{"compound": "PdPtSi2", "space_group": "Pmc21, orthorhombic", "method": "PBEsol", "density of states within about 0.4 eV of the Fermi level [states/eV per atom]": 0.257}